Simulation summary

DFT-HSE06 run on rutile TiO2 (P42/mnm), Al on Ti's site next to a vacancy of O, charge 0, spin 1/2, about C1 symmetry, nucleus: Ti with 6 O at 1.86 to 2.04 Å, 2.8 Å from the atom with the most spin (remark: hardly checked against measurements for such a metal; the orbital term is left out, and may be large) finished: anisotropic HFCC b(⁴⁷Ti) in A∥ = A_iso + 2b = 2.07 MHz
PBEsol on HSE06 geometries run on beta-trisilicon tetranitride, interstitial Ti atom, charge 0, spin 1, about Ci symmetry, nucleus: Ti with 6 N at 2.44 to 2.46 Å and 6 Si at 2.71 to 2.81 Å, part of the defect and with the most spin (remark: transition-metal guests' couplings missed their lab check; this charge is never the stable one; the orbital term is left out, and may be large) finished: anisotropic HFCC b(⁴⁷Ti) in A∥ = A_iso + 2b = 4.17 MHz